Computed values

## clean ZrN(100) surface with an adsorbed Ag_5 cluster, lowest heaped or upright form
r2SCAN+rVV10 results
remark: the program warned about an electronic state
shortest Ag-Ag internuclear distance in the cluster: 2.68 Å
shortest distance to a surface N atom: 2.40 Å
cluster net charge from Bader analysis: -1.05 e
Σm_Hirshfeld over the cluster atoms (spin only): 0.0 μ_B
adhesion energy from a single-point free-cluster reference at the supported geometry (positive if bound): 5.56 eV

## H transfer to the surface, AlH2(N(CH3)3)* → AlH(N(CH3)3)* + H*, on Al/Ir-terminated IrAl(110)
RPBE//rev-vdW-DF2 results
remark: a bond is so stretched that an adsorbate may be little more than its pieces
energy barrier for the surface reaction from the adsorbed initial state: 0.20 eV

## an extra Al atom in amorphous SiO2 with one OH group to six Si, Fermi level at mid-gap
r2SCAN results
remark: not checked against measurements; the glass is a bond-switching model
ground-state charge state: 1 e

## low-cristobalite SiO2 (101) facet terminated by single silanols at 4.9/nm², N atom (in C6H16MoN3; bonded to 2 C and Mo) of the adsorbed product of the step O-Mo(NtBu)2(NMe2)* → O-Mo(NtBu)(NMe2)(NH)* + Me2C=CH2 (earlier: Mo(NtBu)2(NMe2)2 binds at O-H and loses NMe2 as HNMe2), coverage 0.61 per nm²
r2SCAN on r2SCAN+rVV10 geometries results
remark: the product may have lower forms
ground-state Bader charge of N: -1.21 e
Bader charge on core-ionised N, counting the hole's positive charge: -1.16 e
increase in the adsorbate's Bader electron population with the core hole (an overestimate of the charge transfer): 0.14

## beta-Si3N4 in P63/m, Li incorporated on the Si sublattice, charge -3, no free-carrier scattering, averaged over directions
HSE06 (partly with r2SCAN force constants) + T-matrix and Boltzmann transport results
remark: the same calculation in r2SCAN missed its lab check on dopants that give free carriers; the defect's scattering is probably a little low; this method makes the pure crystal's conductivity far too high
kL (300 K, defect conc. 1e17 cm⁻³): 204 W/(m·K)
lattice component of the thermal conductivity at 300 K with 1 × 10¹⁸ defects per cm³: 201 W/(m·K)
κL at 300 K with 1 × 10¹⁹ defects/cm³: 178 W/(m·K)
lattice thermal conductivity at 300 K for a defect concentration of 1 × 10²⁰ cm⁻³: 105 W/(m·K)
lattice part of the thermal conductivity at 300 K with 1 × 10²¹ defects per cm³: 41.2 W/(m·K)

## the reaction RhH(PF3)4(g) + SiCl4(g) + 3/2 H2(g) → RhSi(s) + 4 PF3(g) + 4 HCl(g)
r2SCAN+rVV10//rev-vdW-DF2 results
remark: this method missed its lab check, putting depositions too far uphill
reaction energy (electronic): 4.23 eV
ΔG at 200 °C with each gas at 1 bar: 0.63 eV
ΔG at 300 °C with each gas at 1 bar: -0.06 eV
ΔG at 400 °C with each gas at 1 bar: -0.75 eV

## gas-phase reaction AlCl2(OCH2CF3) → AlCl2 + OCH2CF3
CCSD(T)//PBE0-D3(BJ) results
remark: not checked against measurements
ΔH_diss(298 K) of the bond: 497.7 kJ mol⁻¹

## aqueous-phase reaction between HF and SiF(OH)2(CH2SiH3) forming SiH3(CH3) and SiF2(OH)2, undissociated molecules at 1 mol/L in pure water, no explicit solvent
DLPNO-CCSD(T)/CBS//B3LYP-D4 plus ωB97M-V/SMD solvation results
remark: checked against only a few measurements; the continuum hydrates HF too weakly
ΔG at 25 °C: -122.2 kJ mol⁻¹

## amorphous InGaZnO_x (In/Ga/Zn molar ratio 5/1/6), In atom (neighbours O at 2.10, 2.12, 2.20, 2.35, 2.37 and 2.39 Å; nearest metal Zn at 3.06 Å; 5.04 Å from the defect) at interstitial H (charge 0; as H on metal; nearest metals Zn at 1.7 Å, Zn at 1.8 Å, Ga at 2.9 Å, In at 3.0 Å and Zn at 3.1 Å)
HSE06 on r2SCAN geometries results
remark: a learned potential made the glass; the structure isn't a minimum in HSE06; this method's Ga and In couplings were 30 to 70% too small in two measured radicals; the isotropic part lacks core polarization; this form is never the stable one in HSE06
isotropic hyperfine parameter a for In-115: -62.8 MHz
¹¹⁵In A-tensor principal value (smallest by absolute value): -61.4 MHz
¹¹⁵In HFCC (intermediate-magnitude principal component): -63.4 MHz
A_max(¹¹⁵In) (hyperfine principal value of largest magnitude): -63.7 MHz

## amorphous Ga-Zn oxide (Ga:Zn = 1:5), O atom (neighbours Ga at 1.81 Å (which has 4 O), Zn at 1.93 Å (3 O), Zn at 2.00 Å (5 O); 2.7 Å from the defect) at interstitial H (charge 0; as H on metal; nearest metals Zn at 1.6 Å, Zn at 1.7 Å, Zn at 2.6 Å, Zn at 2.7 Å and Ga at 3.3 Å)
r2SCAN results
remark: a learned potential made the glass; the structure isn't a minimum in HSE06; this form is never the stable one in HSE06
s-projected atomic spin population (PAW sphere): 0.002 electrons
p-projected spin density integrated over the atomic PAW sphere: 0.084 electrons

## gaseous SnCl2(NHMe2)⁻, doublet, anion of: dichloro(dimethylamine)tin
ωB97X-D3(BJ) results
zero-point energy: 2.637 eV

## c-Si, defect pair of an O interstitial defect and a N interstitial defect, charge -1, Cs symmetry, atom: the defect's O, with 2 Si as neighbours
r2SCAN results
highest local vibrational mode (LVM) frequency with only this atom allowed to move: 915 1/cm
ν̃_E (intermediate-stiffness axis, all other atoms fixed): 357 1/cm
lowest vibrational wavenumber from the single-atom partial Hessian (all other atoms frozen): 211 1/cm

## interstitial hydrogen in amorphous indium gallium zinc oxide (In:Ga:Zn = 4:1:1), charge -1, with H bonded to Zn at 1.61 Å, In at 1.82 Å, and 2.24 Å from the nearest O
r2SCAN results
remark: a learned potential made the glass; this method's wavenumbers just missed their lab check
highest hydrogen mode frequency, harmonic: 1702 1/cm
QTAIM charge of H: -0.36 e

## N-substituted o-HfO2 (Pca2₁, polar) with N on 3.12% of anion sites and compensating vacancies on 1.56% of O sites, (111) film at 0% biaxial strain, Hf32O61N2 cell, single domain, axis 1 the long one and 3 along the polarization as counted from fluorite
LDA results
remark: not checked against measurements
elastic stiffness constant C44: 91 GPa
elastic stiffness constant C55: 96 GPa
elastic stiffness constant C66: 132 GPa

## amorphous HfO2 with 6.7 OH/nm², reaction O-H* + Hf(NMe2)4 → O-Hf(NMe2)3* + HNMe2 (Hf(NMe2)4 = tetrakis(dimethylamido)hafnium) at a full inhibitor layer of trichloro(propyl)silane (bound by Si(nPr)Cl3 + H* → SiC3H7Cl2* + HCl; 2.5 per nm²), less one molecule per cell,, 1.19 nm² cell, gas at 10 Pa
transition-state theory on optB88-vdW//r2SCAN+rVV10 results
remark: not checked against measurements; a surface atom is drawn up, over an unknown barrier; from a constrained structure, not a true saddle; one patch of a glass that a learned potential made; the top may be a constrained point on the way into the layer; with estimated vibrations
Arrhenius activation energy of the surface reaction starting from the adsorbed state at 250 °C: 1.09 eV
log10 of the rate constant from the adsorbed state in s⁻¹ at 250 °C: -0.6
log10 of the back-reaction rate constant in s⁻¹ at 250 °C: 2.6
log10 of the reaction probability per surface collision at 250 °C: -8.4

## Ta(110) (clean surface), ordered monolayer of the phosphonic acid C12H27O3P (R-PO(OH)2 → RPO3* + H2, R = dodecyl), 4.35 molecules per nm², 1 per cell
rev-vdW-DF2 results
number of gauche defects in the chains: 0 per cell
average number of bonds to the surface: 3 per molecule
mean d(O_mol–Ta_surf): 2.07 Å

## clean Si(001)-2×1, reaction Ge2H6(g) → Ge2H5* + H* (dissociative adsorption; Ge2H5 goes to the Ge atom and H to the Si atom) at the two atoms of one dimer (bare Si and bare Ge), 2.36 nm² cell
RPBE//r2SCAN+rVV10 results
remark: not checked against measurements
binding energy before reaction (negative if bound): 0.03 eV
energy of reaction, from isolated reactants to product: -1.45 eV

## scandium-doped wurtzite ZnO (4.17% of the cation sites) with 2.08% compensating cation vacancies, stress-free, one quasi-random Zn45Sc2O48 cell
LDA results
remark: not checked against measurements
longitudinal sound velocity v33^D: 5.87 km/s

## CH3CH2CH2C* -> CH3CH2CHC* + H* on γ-TiAl(110) with Al termination
rev-vdW-DF2 results
r(C···H) of the scissile bond in the transition structure: 1.55 Å
modulus of the imaginary harmonic frequency of the transition structure on a rigid slab: 994 1/cm
net Bader charge on the adsorbate in the activated complex: -2.09 e
ZPE correction to the forward barrier: -0.16 eV

## vacancy-compensated Cr-doped Pca2₁ ZrO2, Cr on 12.5% of cation sites and vacancies on 3.12% of O sites, stress-free, one quasi-random Zr28Cr4O62 cell, uniform polarization reversal through the tetragonal structure
HSE06 on r2SCAN+rVV10 geometries results
remark: the tetragonal structure is distorted
theoretical band gap (at the transition state): 4.06 eV

## wurtzite ZnO in P63mc, Mo on Zn's site, charge +4, no free-carrier scattering, 1e20 defects/cm³, averaged over directions
PBEsol (partly with r2SCAN force constants) + T-matrix and Boltzmann transport results
remark: the same calculation in r2SCAN missed its lab check on dopants that give free carriers; the defect's scattering is probably a little low; the change in the bonds probably reaches beyond the atoms calculated; rough, as a distortion around the defect is nearly unstable
lattice thermal conductivity at 300 K with defect scattering from force-constant changes only: 17.1 W/(m·K)

## gaseous PbI4, name: lead tetraiodide
ωB97M-V//ωB97X-D3(BJ) results
remark: not checked against measurements
vertical IP: 9.57 eV
AIE: 9.07 eV
EA_ad: 3.61 eV

## CoSi2 in Fm-3m, fluorite-type structure, in tension along [111], other stresses relaxed
r2SCAN results
remark: the structure may change to another form before the highest stress; past the first instability in r2SCAN
true tensile stress at 25% strain: 34.7 GPa
true tensile stress at 27.5% strain: 36.5 GPa
true tensile stress at 30% strain: 37.9 GPa
true tensile stress at 32.5% strain: 38.6 GPa
true tensile stress at 35% strain: 38.2 GPa
true tensile stress at 37.5% strain: 36.3 GPa

## the reaction Sc(cyclo[CCHCHCHCH])(Me-amd)(Cp)* → Sc(Me-amd)(Cp)* + cyclo[CCHCHCHCH]* on Al/Sc-terminated Al3Sc(111), Me-amd: N,N'-dimethylacetamidinate
rev-vdW-DF2 results
remark: this method puts whole depositions too far uphill
reaction energy with each species adsorbed separately: 0.09 eV